Simulation summary

Crystal; Symmetry; Theory; DOS near E_F (about ±0.4 eV) [states/eV per atom]; Maximum zone-centre vibrational frequency of the computational cell [cm^-1]
Mg₆AlSn; P6̄m2; GGA-PBE; 0.412; 259.2